First-principles data

Ti2CN (space group R-3m), dilute Cr solute
functional: DFT (PBEsol)
solution energy of Cr on the Ti site: 0.63 eV
enthalpy of solution of Cr substituting for Ti at the solubility limit: 0.98 eV
volume change per Cr atom substituting for Ti: -2.6 Å^3